ordered Sn₀.₅Ge₀.₅O₂ (space group Cmmm, #65), +1% equibiaxial strain in (001) by DFT-PBEsol → cell parameter a 6.520 Å, b-axis length 6.626 Å, cell parameter along the c axis 3.033 Å, crystallographic density D_x 6.471 g/cm^3, nearest-neighbor distance averaged over all atoms 1.941 Å, shortest Sn–neighbor distance in the first coordination shell 2.030 Å
TaNbO4 (space group Cmmm) by DFT-PBEsol → cell parameter a 6.977 Å, b-axis length 6.984 Å, cell parameter along the c axis 2.874 Å, crystallographic density D_x 8.011 g/cm^3, nearest-neighbor distance averaged over all atoms 2.011 Å
Ge2Sb2Te5 (space group Cm), +2% uniaxial strain along [001] by DFT-PBE → cell parameter a 13.82 Å, b-axis length 6.116 Å, cell parameter along the c axis 9.842 Å, crystallographic density D_x 5.811 g/cm^3, nearest-neighbor distance averaged over all atoms 2.852 Å, shortest Ge–neighbor distance in the first coordination shell 2.736 Å [experimental value: unstrained Ge2Sb2Te5 (phase not stated): density 6.15 g/cm³ (approximate)]
WMo3SeTe7, sheet by DFT-PBEsol → cell parameter a 3.413 Å, b-axis length 6.217 Å, nearest-neighbor distance averaged over all atoms 2.692 Å, geometric thickness (center to center of the outermost atoms) 10.73 Å, shortest Mo–neighbor distance in the first coordination shell 2.596 Å, largest Mo–ligand distance in the first coordination shell 2.910 Å
FeZr₂Se₂S₂ (space group Cm, #8), -1% equibiaxial strain in (001) by DFT-PBE → cell parameter a 13.81 Å, b-axis length 3.688 Å, cell parameter along the c axis 6.485 Å, crystallographic density D_x 5.153 g/cm^3, nearest-neighbor distance averaged over all atoms 2.408 Å, shortest Fe–neighbor distance in the first coordination shell 2.214 Å
cubic Heusler GaMnNi₂ by DFT-PBE → cell parameter a 5.808 Å, crystallographic density D_x 8.204 g/cm^3, nearest-neighbor distance averaged over all atoms 2.515 Å, shortest Ga–neighbor distance in the first coordination shell 2.515 Å, largest Ga–ligand distance in the first coordination shell 2.515 Å [experimental value: a = 5.82 Å (L2_1 Heusler, austenite, above martensitic transformation, approximate, neutron diffraction), density 8.22 g/cm³ (L2_1, single crystal, X-ray density from cell with a = 5.805 A, X-ray diffraction)]
SiO2 (space group Pccn) by DFT-PBEsol → cell parameter a 4.734 Å, b-axis length 8.094 Å, cell parameter along the c axis 8.643 Å, crystallographic density D_x 2.410 g/cm^3, nearest-neighbor distance averaged over all atoms 1.616 Å, shortest interatomic distance involving Si 1.610 Å [experimental value: SiO2 (hexagonal): density 2650 kg/m³ (298 K)]
ScF3 (space group Pm-3m) by DFT-PBEsol → cell parameter a 4.017 Å, crystallographic density D_x 2.612 g/cm^3, nearest-neighbor distance averaged over all atoms 2.009 Å [experimental value: a = 4.01 Å (cubic, A-site-vacant perovskite), density 2.5 g/cm³]